Calculated properties

- SiO₂(101) surface (α-cristobalite) bearing 4.9 OH/nm² as single silanols, reaction O-Mg(EtCp)* + O3 → O-Mg(EtCpO3)* (oxidant's insertion; following O-H* + Mg(EtCp)2 → O-Mg(EtCp)* + EtCpH; the grafted Mg is bonded to one O and one OH of the surface), 1.63 nm² cell: HSE06-D3(BJ)//r2SCAN+rVV10 (remark: not checked against measurements) ΔE_ads before reaction (negative if bound) -0.25 eV, E(product) − E(separated reactants) -1.27 eV, best-site reaction energy, separated reactants to product (best of the sites found) -1.34 eV
- C2H4 adsorbed on hydroxylated monoclinic HfO2(001), with 7.6 bridging OH per nm², coverage 0.95 per nm², intact: r2SCAN+rVV10 (remark: not checked against measurements) adsorption energy E_ads (negative = exothermic) -0.44 eV
- outward diffusion of F at the Ir(111) surface, the most weakly bound atom of an adsorbed layer of 10.3 F atoms/nm² (6 per cell), with the others left on the surface, from its most stable site 2.15 to 4.3 Å deep to that on the surface: RPBE on rescaled rev-vdW-DF2 geometries (remark: not checked against measurements; the saddle leads to a state with a displaced host atom; not the effective barrier, as the route passes a lower minimum that would trap the atom) energy of the saddle point relative to the starting site, without zero-point energy -0.03 eV
- alpha-Al₂O₃, La–Zn complex (La_{Al}–Zn_{Al}), charge 0, spin 1/2, about C1 symmetry, nucleus: Zn with 4 O at 1.88 to 2.06 Å, part of the defect, 2.43 Å from the atom with the most spin: DD-PBE0 on HSE06 geometries ⁶⁷Zn quadrupolar coupling constant CQ 26.1 MHz, spin density integrated over the atom's Voronoi cell -0.001 electrons